First-principles data

r2SCAN predicts that a neutral missing niobium atom (V_Nb) in NbTa2Si6 in C222 (supercell size: 36 atoms, reference: pure elements) has a ΔE_f of 4.04 eV.
PBEsol gives a neutral missing oxygen atom (V_O) (next to 1 Hf) in TiHfPb2O6 in P4mm (supercell size: 30 atoms, reference: pure elements) (remark: doubtful: it includes the strain energy of another functional's geometry) a ΔE_f of 5.23 eV.